First-principles data

Hg2Ta3Se6 in P3m1 by r2SCAN+rVV10 (remark: the magnetic order is undecided) => total magnetic moment per atom 0.20 μB/atom
monoclinic Sr3La4O9 in Cc by HSE06 => atomic volume 16.3 Å³/atom
monoclinic Cu(BF4)F in P2_1/c by r²SCAN => total magnetic moment per atom 0.00 μB/atom
Si18BC16N in Pm by r²SCAN => G 195 GPa, Young's modulus (Y) 453 GPa
CdSb2 in Pna21 by HSE06 => calculated E_gap 1.22 eV
rhombohedral U2Fe3Co in R-3m by r²SCAN => formation energy per atom 0.03 eV atom⁻¹
rhombohedral Cs2AlTiO3N in R3 by DD-RSH-CAM with spin-orbit coupling => calculated E_gap 5.98 eV
monoclinic Cu2Be13Te14 in Pm, (011) surface by r²SCAN => surface formation energy 0.46 J/m^2
trigonal Li2Be4CN2 in P-3m1 by HSE06+D3 => atomic volume 6.5 Å³/atom
cubic KBaYWO6 in F-43m, temperature: 900, bands: hse06, carriers: electrons, doping: 19 by phonons at Γ and the response to a field (r2SCAN) => static dielectric constant used in AMSET 34.8, ħω_po 68 meV
Ti3B4C in P63/mmc by r²SCAN => calculated E_gap 0.00 eV
orthorhombic Cs2RbVTe3Se in Pmn2_1, temperature: 300 by r2SCAN+rVV10 => c-axis lattice thermal conductivity at room temperature from the Boltzmann transport equation with r2SCAN 0.21 W m⁻¹ K⁻¹